Computed values

the gas-phase silylation Pt(CH2CHCH2)2 + Si2H6 → Pt(CH2CHCH2)(SiH3) + SiH3CH2CHCH2
functional: ωB97X-D3(BJ)
TS entropy at 298 K and 1 bar relative to separated reactants (singlet pathway, step 1 of 2): -172.3 J/(mol K)
ZPE correction to the TS enthalpy relative to the isolated reactants (singlet surface, step 1 of 2): 7.1 kJ mol⁻¹

gas-phase dissociation AlH2(vinyl) → AlH(vinyl) + H
functional: ωB97M-V//ωB97X-D3(BJ)
remark: not checked against measurements
bond strength (BDE, 0 K): 3.69 eV

free-standing 1T-HfS2 monolayer with B at the S site
functional: r2SCAN+rVV10+SOC
remark: depends on the cell's size; one charge is never the lowest in HSE06 (negative U); such values missed their lab check
(0/-1) thermodynamic transition level above the valence band edge: 1.67 eV
(0/-1) thermodynamic transition level below the conduction band edge: -0.11 eV
charge-state transition energy E(0/-1) on the absolute vacuum scale: -4.97 eV

Cu interstitial in a-Ti37Al27C36, relaxed from the largest voids, mean over sites
functional: r2SCAN meta-GGA
remark: this method missed its lab check; a learned potential made the glass; other atoms move most in some hops; single hops understate the barrier to diffusion
lowest single-hop migration barrier: 1.00 eV
dissolution energy at the saddle point of the lowest-barrier hop, relative to bulk Cu: 0.88 eV

HfZrO4 in Pc, vacancy of Hf, polar orthorhombic phase, Hf and Zr in alternate (001) planes, charge -1, spin 1/2, about C1 symmetry, nucleus: Hf with 7 O at 2.08 to 2.29 Å, 2.98 Å from the atom with the most spin
functional: HSE06 hybrid DFT
remark: the state is in doubt; the isotropic part lacks core polarization
Hf-177 isotropic HFCC: 25.6 MHz
axial hyperfine constant b of hafnium-177 with A∥ = a + 2b: 3.72 MHz

bond-breaking step that turns adsorbed NHNH into adsorbed NHN plus hydrogen adatom on Hf/N-terminated HfN(100)
functional: optB88-vdW//rev-vdW-DF2
remark: not checked against measurements; the program warned about an electronic state
ΔE_rxn (species adsorbed separately): 0.23 eV

HCl adsorbed on the clean m-HfO2(001) surface, coverage 0.95 per nm², reacted: split into Cl (on Hf) and H (on O), 1 Cl-H bond opened
functional: r2SCAN+rVV10
remark: not checked against measurements; the surface is metastable, as it has a lower form
reactive adsorption energy E_ads vs. gas-phase adsorbate (more negative = stronger binding): -3.07 eV

a-InGaZnO4, O atom (bonded to 1 In and 3 Zn at 1.91 to 2.13 Å), defect-free, quenched sample 1
functional: HSE06 on r2SCAN geometries
remark: such values missed their lab check; a learned potential made the glass
¹⁷O quadrupole coupling C_Q (eQV_zz/h): -1.23 MHz

one Li atom on free-standing graphene with a divacancy whose 4 rim atoms each carry one H, where it lands
functional: r2SCAN+rVV10
remark: this method missed its lab check
vertical distance from the sheet midplane: 1.66 Å

gas-phase reaction TaCl4(NC4H8) → TaCl4 + NC4H8, NC4H8: pyrrolidino
functional: a collision-limit estimate on PBE0-D3(BJ)
remark: not checked against measurements
maximum possible log10 k∞ at 200 °C, k∞ in s⁻¹: -13.5
maximum possible log10 k∞ at 300 °C, k∞ in s⁻¹: -7.7
maximum possible log10 k∞ at 400 °C, k∞ in s⁻¹: -3.6

a-Al2O3 functionalized with OH at 7.2 groups/nm², N atom (in C10H31N5Ta; bonded to 2 C and Ta; one of 4 alike) of reacted Ta(NMe2)5 (turned into C10H31N5Ta (with H from the slab, on O)), coverage 0.45 per nm²
functional: PBEsol ΔSCF on r2SCAN+rVV10 geometries
remark: its lab check passed, but had no case like this; one small patch, and a learned potential made the glass; the surface is metastable, as it has a lower form; other products may be lower
N 1s XPS peak position on a binding-energy scale zeroed at the adsorbate-free surface's vacuum level and calibrated with one measured line: 403.02 eV

monoclinic zirconium(IV) oxide in P2_1/c, #14, vacancy–F defect pair (VO–FO), charge +1, on the O site with 4 Zr at 2.15 to 2.27 Å and the O site with 3 Zr at 2.05 to 2.16 Å, atom: O with 4 Zr at 2.13 to 2.33 Å, 2.6 Å from the defect
functional: PBEsol ΔSCF on r2SCAN geometries
remark: such values missed their lab check
O 1s core-level shift relative to the same site in the perfect crystal: 0.38 eV
O 1s core-level binding energy shift relative to the average over O sites in the perfect crystal: 0.60 eV

O vacancy near the Al2O3/4H-SiC(0001) interface, 4.8 Å into the amorphous Al2O3 from interface 1, the Si face, (0001), of 4H-SiC against Al2O3, at a site bonded to 4 Al
functional: HISS
remark: one site in one model; shallow levels aren't counted; a lower structure may be missing
q(E_F = E_VBM), 4H-SiC: 2 e
stable charge state at the CBM of 4H-SiC: 0.00 e

bare Ru(0001), surface Ru atom (bonded to 9 Ru, and to C of the adsorbate; level with the adsorbate-free surface's top heavy atom; one of 3 alike) beside reacted AlHMe2 (split into CH4Al (on Ru) and CH3 (on Ru)), coverage 0.99 per nm²
functional: r2SCAN+rVV10
remark: other products may be lower
lower end of the Ru–Ru bond-length range: 2.57 Å
length of the longest ruthenium–ruthenium bond: 2.74 Å
Ru–C bond length to the adsorbate: 2.31 Å

AlN in P63mc, Sn on Al's site at the prismatic stacking fault on (11-20), with a shift of 1/2[1-101], charge +1
functional: HSE06 on r2SCAN geometries
remark: not checked against measurements
segregation energy at the site closest to the fault plane (negative = bound): -0.050 eV

Pt(111), with a quarter layer of O in fcc hollows (2×2), reaction Ru(dmbd)(CO)3 → Ru(dmbd)(CO)2* + CO* (dissociative adsorption; dmbd = 2,3-dimethylbutadiene), 1.07 nm² cell
functional: r2SCAN+rVV10
remark: this method missed its lab check on barriers; a barrierless path may exist
activation barrier from the adsorbed state: 0.24 eV
ΔE_TS with reactants at infinite separation as reference: -1.48 eV
activation energy of the reverse reaction: 0.93 eV
overall energy barrier (largest rise from any state to a later one): 0.24 eV

a-Ga-Zn-O (Ga:Zn = 2:1) containing an H_i defect, 168-atom sample no. 5
functional: HSE06 (relaxed in HSE06) + transition-state theory with r2SCAN prefactors
remark: a learned potential made the glass; the activation energy is too high, to judge by measurements
E_a of defect diffusion in charge state +1, 100–400 °C: 1.10 eV
log10 of the diffusion prefactor in cm²/s (charge +1, 100 to 400 °C): -2.3

isolated Cl⁰–Pt⁰ atom pair, lowest electronic state found, classical scattering by the repulsive part of the potential, by centre-of-mass energy
functional: scalar-relativistic Hartree-Fock
remark: not checked against measurements
momentum-transfer cross section at 100 eV: 4.13 Å²
momentum-transfer cross section at 300 eV: 2.62 Å²
momentum-transfer cross section at 1000 eV: 1.44 Å²
momentum-transfer cross section at 3000 eV: 0.737 Å²

amorphous Ga-Zn oxide (Ga:Zn = 5:1), Zn atom (neighbours O at 1.92, 1.92, 2.01 and 2.14 Å; H at 1.86 Å; nearest metal Ga at 2.88 Å; 1.86 Å from the defect) at interstitial H (charge 0; as H on metal; nearest metals Zn at 1.9 Å, Ga at 1.9 Å, Ga at 2.2 Å, Ga at 2.9 Å and Zn at 2.9 Å)
functional: HSE06 on r2SCAN geometries
remark: a learned potential made the glass; this form is never the stable one in HSE06
s-like net spin within the atom's PAW radius: -0.005 electrons
on-site p spin magnetisation within the PAW radius: -0.001 electrons
atomic d spin population ρ_d within the PAW radius: 0.034 electrons

the gas-phase ion-pair formation e⁻ + ICl → I⁺ + Cl⁻ + e⁻
functional: CCSD(T)//ωB97X-D3(BJ)
remark: not checked against measurements
thermochemical threshold E_th(0 K): 8.77 eV

copper in Fm-3m, #225, interstitial N paired with W substituting for Cu, 108-site supercell, 1.86 Å apart, sharing 4 host neighbours, N beside 5 Cu
functional: r2SCAN meta-GGA
minimum N-Cu distance: 1.93 Å

diamond cubic Si in Fd-3m, Mn on Si's site, charge 0, spin 3/2, about C3v symmetry
functional: DD-PBE0 on HSE06 geometries
remark: may be spin-contaminated
total manganese spin population: 3.80 electrons
total silicon spin population: -0.80 electrons

amorphous In-Ga-Zn-O (In:Ga:Zn = 1:3:6), In atom (neighbours O at 2.05, 2.09, 2.13, 2.19 and 2.25 Å; nearest metal Ga at 3.07 Å), defect-free, quenched sample 2
functional: r2SCAN meta-GGA
remark: not checked against measurements; a learned potential made the glass
initial-state In 1s core-level binding energy shift relative to the In average in the defect-free film: 0.22 eV

amorphous Si3N4 with 4.3 NH2 and 4.3 NH per nm², reaction [CH3O3S]* + Mo(CO)6 → [CH3O3S]Mo(CO)5* + CO at a full inhibitor layer of methanesulfonic acid (bound by MeSO3H + NH2* → CH3SO3* + NH3; 3.4 per nm²), less one molecule per cell,, 1.16 nm² cell, gas at 10 Pa
functional: transition-state theory on optB88-vdW//r2SCAN+rVV10
remark: not checked against measurements; its edge-sharing tetrahedra may be unusually reactive; one patch of a glass that a learned potential made; the slab has a lower form; with estimated vibrations
log10 of the net turnover frequency in s⁻¹ at 150 °C, neglecting competing reactions: -9.8
log10 of the net turnover frequency in s⁻¹ at 250 °C, neglecting competing reactions: -7.9
log10 of the net turnover frequency in s⁻¹ at 350 °C, neglecting competing reactions: -6.5

alpha-quartz silicon(IV) oxide in P3_221, #154, vacancy–Zr defect pair (VO–ZrSi), charge 0, atom: O with 1 Si at 1.61 Å and 1 Zr at 1.92 Å, 1.9 Å from the defect
functional: HSE06 ΔSCF on r2SCAN geometries
remark: such values missed their lab check
O 1s BE shift vs. pristine crystal: -0.87 eV

amorphous silicon nitride with 20 at.% incorporated H (SiN:H, simulated as Si44N62H26), one triplet O2 molecule, at one cell's lowest site, centred 2.2 Å from the nearest atom of the undisturbed glass, closest contact O to H 2.39 Å
functional: r2SCAN on r2SCAN+rVV10 geometries
remark: not checked against measurements; the glass is a bond-switching model; the search can miss sites where the gas takes an electron or reacts
E_sol (vs. free gas, < 0 if bound): 0.21 eV

a single Co adatom on bare GaN(10-10)
functional: transition-state theory on PBEsol with r2SCAN+rVV10's prefactor
remark: the same calculation in r2SCAN+rVV10 missed its lab check on barriers; assumes that the spin changes freely along the path; functionals disagree on its spin
single-path hopping rate in the most favourable direction at 25 °C: 23000 s⁻¹
single-path hopping rate in the most favourable direction at 100 °C: 990000 s⁻¹
single-path hopping rate in the most favourable direction at 250 °C: 7.4e+07 s⁻¹
single-path hopping rate in the most favourable direction at 400 °C: 8.1e+08 s⁻¹

native oxide of tungsten, modeled as amorphous WO3 with 4.1 OH per nm², reaction RuCpEt(CO)2 → Ru(C5H5)Et(CO)* + CO (RuCpEt(CO)2 = dicarbonyl(cyclopentadienyl)(ethyl)ruthenium), 1.46 nm² cell
functional: rev-vdW-DF2//r2SCAN+rVV10
remark: not checked against measurements; may be too low, as electrons probably enter the slab's coarsely sampled conduction band; one patch of a glass that a learned potential made
reaction energy before product desorption, relative to the separated reactants: 0.85 eV
reaction energy from the separated reactants to the separated products: 0.99 eV
reaction energy for desorption of the gaseous product: 0.14 eV

the first transition state in the aqueous cleavage of the Zr-N bond of Zr(OH)3-NH2 (a cluster model of the oxidised surface of a nitride of Zr) by HF2⁻, 3 further explicit waters, etchant at 1 mol/L, a path on which the metal first binds the new group; at this point: Zr-F forms
functional: B3LYP-D4/C-PCM
interatomic distance r(Zr-N) for the bond to the departing group: 2.420 Å
magnitude of the unstable-mode frequency: 116 1/cm
internuclear distance of the nascent Zr–F bond: 2.943 Å
entering group–reaction centre–leaving group angle: 126 °

molybdenum (110) (clean starting surface, added chlorine coverage 3.6 nm⁻²), recoil ejection of Cl from the surface, kick along the outward normal to the Cl atom, which has 3 Cl-Mo bonds to the surface and is outermost, 0.84 nm² cell at 0 K, one trajectory after a recoil of 4.735 eV
functional: r2SCAN molecular dynamics
m(Cl) within the atomic spheres at t = 10.29 fs: 0.00 μ_B
m(Cl) within the atomic spheres at t = 22.45 fs: 0.00 μ_B
m(Cl) within the atomic spheres at t = 36.83 fs: 0.00 μ_B
m(Cl) within the atomic spheres at t = 51.08 fs: 0.00 μ_B
m(Cl) within the atomic spheres at t = 71.48 fs: 0.00 μ_B
m(Cl) within the atomic spheres at t = 95.55 fs: 0.00 μ_B

one W atom on free-standing graphene with a divacancy whose 4 rim atoms are replaced by N and O in turn
functional: r2SCAN+rVV10
remark: not checked against measurements; a trap on the path costs more to leave; assumes that the spin changes freely; leaving the opening costs more
penetration barrier through the sheet from the landing site: 2.32 eV

gas-phase formation of IrCl(CO)4 and H2 from IrH(CO)4 and HCl by protonolysis
functional: r2SCAN-D4//ωB97X-D3(BJ)
remark: the same calculation in ωB97M-V missed its lab check on transition metals' reaction enthalpies
heat of reaction ΔH at 298 K: 15.4 kJ mol⁻¹